First-principles data

According to LDA, Heusler LiNi2Sn has a calculated energy band gap of 0.00 eV.